Simulation summary

Task: estimate the HSE result for Rb4La3PuO8 [R-3m].
Answer: calculated VBM–CBM gap 2.33 eV

Q: What does r2SCAN + spin-orbit coupling give for BaCu4S3 [Cmcm]?
A: The energy separation of the spin-split valence bands is 0.00 meV, the spin-splitting coefficient αVB is 0.00 eV Å, the conduction-band spin splitting is 0.00 meV and the conduction band spin splitting parameter αc is 0.00 eV Å.

Q: What does HSE give for Na4AgPd3O8 [C2/m]?
A: The calculated VBM–CBM gap is 2.02 eV.

Task: estimate the r²SCAN result for La3RhCu [P21/c].
Answer: ⟨V_Bader⟩(La) 27.6 Å3, ⟨V_Bader⟩(Rh) 29.2 Å3 and ⟨V_Bader⟩(Cu) 27.9 Å3

Q: What does HSE give for Na6SeO6 [R-3]?
A: The calculated direct band gap is 3.17 eV and the bandgap calculated with spin–orbit coupling (SOC) is 3.05 eV.

Q: What does r2SCAN+rVV10 give for CaTi4Te8 [R-3m]?
A: The formation energy per atom is -0.96 eV/atom.

Q: What does r²SCAN give for Hf3PtCu2 [P-3m1]?
A: The ε2^inter(0.5 eV) is 81, the ε2^inter(0.75 eV) is 47, the ε2^inter(1 eV) is 45, the ε2^inter(1.25 eV) is 34, the ε2^inter(1.5 eV) is 23 and the ε2^inter(2 eV) is 13.

Q: What does r²SCAN give for Ti3Co2Rh [P4/mmm]?
A: The Ti 3d projected DOS at the Fermi level (states/eV per Ti atom) is 0.96, the Co 3d projected DOS at the Fermi level (states/eV per Co atom) is 0.22 and the Rh 4d projected DOS at the Fermi level (states/eV per Rh atom) is 0.51.